According to r2SCAN meta-GGA, zinc-blende SiC (3C, F-43m) with 3.12% Be substitution on the Si sublattice (1.5×10²¹ dopants/cm³) (periodic impurity array (q = 0), undoped r2SCAN latt. params., site sym. 3m, w/o SOC) (remark: not checked against measurements; another form is close in energy, and other methods may prefer it; its carriers are neither clearly free nor bound; the valence band edge is ill-defined) has a shift on doping of the fourth-lowest level into which the valence band edge splits (minority spin) of 0.963 eV and a spectral weight of the fourth-lowest level into which the valence band edge splits (minority spin) of 10 %.